With PBE, we obtain for InGaSe3 (R-3) a D_calc of 5.721 g/cm^3, a mean NN distance of 2.619 angstrom, a unit-cell parameter a of 6.784 angstrom, a unit-cell parameter c of 18.42 angstrom and an avg. NN distance at the Se site (4 neighbors) of 2.724 angstrom.
Calculations on LaLiH2F2 (R3m, No. 160) (pressurized to 8 GPa) with PBEsol yield a D_calc of 4.854 g/cm^3, a mean NN distance of 1.974 angstrom and an average first-shell bond length around the La site of 2.195 angstrom.